Simulation summary

## carbon, sheet, uniaxial strain εyy = +2%, y in-plane and ⊥ shortest lattice vector
PBEsol results
remark: doubtful: the k-mesh, or the interpolation on it, may be too coarse
strain energy: 9.875 meV per atom
uniaxial stress (tension positive): 6.352 N/m